| Formula | Space group | Theory | Remark | Result |
|---|---|---|---|---|
| Y3Rh2Sn3 | Cmcm, no. 63 | r2SCAN | - | colour CIELAB (L*) 73; colour CIELAB (a*) -5; colour CIELAB (b*) 2; colour CIELAB (C*) 5 |
| Yb2(C2O4)(HPO3)2·4H2O | P-1, no. 2 | r2SCAN | - | magnetic moment 0.03 μB/atom |
| Na2CuHgCl6 | P1, no. 1 | r2SCAN+U+rVV10 | - | energy above hull 39 meV/atom; density 3.66 g/cm³; formation energy with spin-orbit coupling -1.252 eV/atom |
| BaTl2Sb | P4mm, no. 99 | r2SCAN+rVV10 | - | interband ε2 (3 eV) 17; interband ε2 (5 eV) 6.5 |
| DyMgSn | I4/mmm, no. 139 | r2SCAN | metallic, and in good metals electrons carry most of the heat | electronic thermal conductivity by Wiedemann Franz at 300 K 29 W/(m K); bulk over shear modulus 1.46; longitudinal sound speed 4.23 km/s; transverse sound speed 2.53 km/s; mean sound speed 2.80 km/s; Debye temperature 284 K; minimum lattice thermal conductivity 0.60 W/(m K) |
| HfTiNi | Cmcm, no. 63 | r2SCAN | - | wavelength (dip in reflectance) 420 nm; reflectance (dip in reflectance) 47 % |
| In2GaBi | P2_1/m, no. 11 | r2SCAN+rVV10 | - | field gradient Vzz (In) -4.49 ×10²¹ V/m²; field gradient's asymmetry (In) 0.27; quadrupole coupling size (In) 83.8 MHz; highest NQR line (In) 13.9 MHz; field gradient Vzz (Ga) -1.33 ×10²¹ V/m²; field gradient's asymmetry (Ga) 0.12 |
| Tl3Nd2AcTe6 | C2/m | r2SCAN+rVV10 | - | hole mass (at 4° from the normal to the ab plane) 0.22 m_e; hole mass (across that direction) 0.27 m_e |
| K2IrTa3O12 | R-3m, no. 166 | r2SCAN | - | states at the Fermi level 0.29 per eV per atom |
| MgRuIrSb | F-43m, no. 216 | r2SCAN | metallic, and in good metals electrons carry most of the heat | bulk over shear modulus 2.01; longitudinal sound speed 5.14 km/s; transverse sound speed 2.81 km/s; mean sound speed 3.13 km/s; Debye temperature 374 K; minimum lattice thermal conductivity 0.96 W/(m K) |
| SrCuCrSe3 | Cmcm, no. 63 | r2SCAN | - | computed band gap 0.00 eV |
| NiPd2 | C2/m, no. 12 | r2SCAN | - | site moments (Ni) 1.15 μB |
| Sc3MgN | C2/m, no. 12 | r2SCAN | - | magnetisation 0.11 T; spin polarisation at Fermi level 1 % |
| TiNiRhAl | F-43m, no. 216 | r2SCAN | - | volume 13.4 Å³/atom |
| C8H8N2Br2 | C2/m, no. 12 | r2SCAN+rVV10 | - | electrons per atom (filled shells, Br 4p) 5.0; band centre from the valence band top (filled shells, Br 4p) -1.10 eV |
| Ag2ICl | I-42d | r2SCAN+rVV10 | - | field gradient Vzz (Ag) -1.98 ×10²¹ V/m²; field gradient's asymmetry (Ag) 0.10; field gradient Vzz (I) -0.64 ×10²¹ V/m²; field gradient's asymmetry (I) 0.00; quadrupole coupling size (I) 10.6 MHz; highest NQR line (I) 3.18 MHz |